DFT results

Within r2SCAN meta-GGA, Ti at the Σ13 (510)[001] symmetric tilt grain boundary in fcc Al (substitutional at the most open Al site, one solute per 1.22 nm²) (remark: this method missed its lab check; may depend on the cell's size) is found to have an E_seg relative to a substitutional site in bulk Al (negative if bound) of 0.53 eV.